Simulation summary

Sr3ReO6 (space group P21/c) was studied in r²SCAN, where its magnetic moment per atom equals 0.10 μB per atom.
CuGa2 (space group I4/mcm, #140) was studied in r²SCAN, where its Im ε_inter at ħω = 0.5 eV equals 58, its Im ε_inter at ħω = 0.75 eV equals 36, its Im ε_inter at ħω = 1 eV equals 31, its Im ε_inter at ħω = 1.25 eV equals 26, its Im ε_inter at ħω = 1.5 eV equals 28 and its Im ε_inter at ħω = 2 eV equals 31.